First-principles data

Compound  Space group  Case  Method  Remark  E_f [eV/atom]
ordered Ag2HgGeTe1.5S0.5Se2  P1  -  vdW-DF-cx  doubtful: it includes the strain energy of another functional's geometry  -0.08
Ni9Pt2Co  P-3m1  -  MACE-MPA-0 (machine-learned potential)  -  -0.03
Sr5N2SeS  Cm  -  SG4  -  -1.13
Zr3Ti3Sn2Pb  P-62m  -  LAK  doubtful: it includes the strain energy of another functional's geometry  -0.28
Ir2Rh  P-3m1  -  PET-OMAD-S (machine-learned potential)  -  -0.01
Cu3Ag2Pt  Pmmm  -  SevenNet-0 (machine-learned potential)  -  0.08
Zn3CuAg2  Cmmm  -  HSE06  doubtful: it includes the strain energy of another functional's geometry  -0.06
Nb3WSe8  Cm  sheet, 1 layer  PET-MAD-S 1.6 (machine-learned potential)  doubtful: it includes the strain energy of another functional's geometry  -0.88
Os2RuP12  P-1  -  r2SCAN  -  -0.49
Ni2CoTi2Si4  P3m1  -  BEEF-vdW  doubtful: it includes the strain energy of another functional's geometry  -0.53
SnPd2Sc2  P4/mbm  -  PET-OMat-S (machine-learned potential)  -  -0.87
ordered Cd0.5Zn0.5Si0.5Ge0.5As2  I-4  -  vdW-DF3-opt2  -  -0.09
AgGdSi  P-62m  -  MACE-MPA-0 (machine-learned potential)  -  -0.58
Ga2Cr3Mn  Amm2  -  r2SCAN  doubtful: a missing or small moment may come from starting with too little spin, or none  0.13
Zn2Ni3Ti  P-3m1  -  r2SCAN+rVV10  -  -0.35
Ga2SiSe  I-42d  -  MACE-MPA-0 (machine-learned potential)  -  -0.21
Cu4Sc3Si2  P-62m  -  HSE06  doubtful: it includes the strain energy of another functional's geometry  -0.55
Pb5SnSeTe2S3  Pm  -  PBEsol  -  -0.42
GeSi2  P21/m  -  PBEsol  -  0.01
FeRhPd  P4/nmm  -  PET-OMat-S (machine-learned potential)  -  -0.05
Al5Co4Mn  P4/mmm  -  vdW-DF-C09  doubtful: it includes the strain energy of another functional's geometry  -0.53
HfCo6Ge4  P-6m2  -  AM05  doubtful: it includes the strain energy of another functional's geometry  -0.39
Cu2Co5Ru  P-6m2  -  PBEsol  -  0.14
CoGeTe  Pbca  -  r2SCAN+rVV10  -  -0.16